Computed values

r2SCAN run on amorphous InGaZnO4, Zn atom (bonded to 4 O; to 5 O without the defect; 3.55 Å from the defect) at an O vacancy (charge +2; the missing O was bonded to 1 In, 1 Ga and 1 Zn; nearest metals In at 1.7 Å, Zn at 2.1 Å, Zn at 3.0 Å, Ga at 3.1 Å and Ga at 3.4 Å) (remark: such values missed their lab check; a learned potential made the glass; includes a lasting rearrangement of the glass) finished: ⁶⁷Zn NMR quadrupolar coupling parameter C_Q = -24.4 MHz, asymmetry parameter η of the electric field gradient tensor = 0.07
RPBE run on Ni (Fm-3m, cubic), Ga at a substitutional site finished: solute local moment = -0.1 μ_B, total magnetization change on defect formation = -2.2 μ_B
HSE06 run on tetragonal perovskite PbTiO3, As-for-Pb substitution (remark: the host's gap is unsure; this method missed its lab check) finished: E(0/+) - E_VBM = 2.77 eV, E_CBM - E(0/+) = 0.38 eV
r2SCAN run on Ca/Ti co-substituted wurtzite AlN with cation-site fractions of 8.33% Ca and 8.33% Ti, (0001)-oriented film at +2% biaxial strain, single Al40Ca4Ti4N48 special quasirandom structure (remark: not checked against measurements) finished: a-axis length = 3.248 Å, lattice constant c = 4.946 Å
r2SCAN ΔSCF on HSE06 geometries run on Si0.75Ge0.25(001)/SiO2 heterostructure with the Si0.75Ge0.25 epitaxially strained to Si, O atom (bonded to 2 Si at 1.61 Å with an angle of 149°; 3.2 Å from the defect's centre; 0.8 Å into the amorphous SiO2 from the interface) at a Si dangling bond (backed by two Si and one Ge, a model of the Pb1 centre) (charge 0; spin moment 1 μB; 1.0 Å into the Si0.75Ge0.25 from the interface) in a stack (remark: atoms' shifts narrowly missed their lab check; one small model of the interface; the alloy is an ordered stand-in; the mean of any spin-split line) finished: ΔE_B(O 1s) relative to the same atom in the defect-free system = -0.06 eV
ωB97M-V/SMD//B3LYP-D4 run on second intermediate in the aqueous cleavage of the Ge-Si bond of Ge(OSiH3)3-SiH3 (a cluster model of SiGe under its native oxide) by HF2⁻, 3 further explicit waters, etchant at 1 mol/L, associative path; at this point: adduct finished: Wiberg bond order (WBO) of the germanium–silicon bond to the leaving group = 0.87, net atomic charge of the germanium centre from intrinsic atomic orbitals = 1.37 e, IAO partial charge of the leaving silicon atom = 0.35 e
ωB97M-V/SMD//B3LYP-D4 run on first intermediate in the aqueous cleavage of the Ti-O bond of Ti(OH)3-OSi(OH)3 (a cluster model of a silicate of Ti) by HF with H3O⁺, 3 further explicit waters, etchant at 1 mol/L, its parts already together, a path on which the metal first binds the new group; at this point: with the bond whole and a new group other than water on the metal finished: Wiberg bond order (WBO) of the titanium–oxygen bond to the leaving group = 0.98, net atomic charge of the titanium centre from intrinsic atomic orbitals = 1.58 e, IAO partial charge of the leaving oxygen atom = -0.86 e, Ti-F WBO (newly formed bond) = 0.74
rev-vdW-DF2 run on H2O adsorbed on Si-terminated CoSi2(111) precovered with 16.1 Si per nm², 1.12 nm² cell (remark: this method missed its lab check on clean surfaces; it binds differently on the clean surface) finished: ΔE_ads relative to the clean surface (positive = weaker adsorption) = 0.17 eV